| Formula | Space group | Functional | Result |
|---|---|---|---|
| Hf8C5 | R-3m | r2SCAN, quasi-harmonic to first order | mean linear thermal expansion at 300 K by r2SCAN 5.0 10⁻⁶/K; mean linear thermal expansion from 300 to 1000 K by r2SCAN 5.84 10⁻⁶/K; mean Grüneisen parameter at 300 K by r2SCAN 1.18; thermal pressure coefficient at 300 K by r2SCAN 2.62 MPa/K |
| Zn2GeS4 | I-42m | r2SCAN+rVV10, quasi-harmonic to first order | mean linear thermal expansion at 300 K by r2SCAN 8.5 10⁻⁶/K; mean linear thermal expansion from 300 to 1000 K by r2SCAN 9.3 10⁻⁶/K; mean Grüneisen parameter at 300 K by r2SCAN 0.70; thermal pressure coefficient at 300 K by r2SCAN 1.24 MPa/K; thermal expansion along a at 300 K by r2SCAN 11.5 10⁻⁶/K; thermal expansion along b at 300 K by r2SCAN 11.5 10⁻⁶/K |